Sb2CrS6 (P-1), Se substituting for S (next to 1 Cr and 2 Sb), 1 in 24
functional: HSE06
net magnetic moment of the simulation cell (spin only): 9.319 Bohr magnetons
max. atomic spin moment ms: 3.008 Bohr magnetons